An O atom (bonded to 1 In, 1 Ga and 1 Zn at 1.87 to 2.05 Å) in amorphous InGaZnO4 of low density (5.53 g/cm³) (defect-free, quenched sample 1) was studied in HSE06 on r²SCAN geometries (remark: such values missed their lab check; a learned potential made the glass), where its ¹⁷O quadrupole coupling constant (C_Q) equals -2.45 MHz.